Calculated properties

When trigonal Ni4CuIn5 (space group P3m1) is calculated with DFT-r2SCAN, the computed band gap is 0.00 eV.